Calculated properties

compound; case; method; remark; transition state energy ETS (referenced to the free gas and pristine glass) [eV]; activation energy relative to the molecule's lowest-energy state next to the bond [eV]
amorphous Si₄₀C₄₄H₆₀ (SiC:H, [H] = 42 at.%); reaction Si-C + H2 → Si-H + H-C of one molecule with one Si-C bond, at one 1.89 Å bond picked as typical, with the attacked Si bonded to 4 C, and the leaving C to 2 H and 2 Si at angles of 105°, 107° and 115° to the bond; r2SCAN+rVV10; "barely checked against measurements; the glass is a bond-switching model; probably about 0.2 eV too low, to judge by coupled cluster on molecules; the highest of 2 saddles"; 2.97; 3.01